At the r²SCAN on HSE06 geometries level, Zr on Hf's site next to a vacancy of O in HfO2 (Pca21) (charge -1, spin 1/2, on the O site with 4 Hf at a mean 2.18 Å, about C1 symmetry, nucleus: O with 3 Hf at 2.11 to 2.22 Å and 1 Zr at 2.16 Å, 2.16 Å from the atom with the most spin) (remark: the electron may be partly the host's own; in a test radical the isotropic part was over 25% off the all-electron value) shows a ¹⁷O isotropic hyperfine coupling constant of -6.16 MHz and a uniaxial hyperfine constant b of the oxygen-17 nucleus (A∥ = a + 2b) of -2.54 MHz.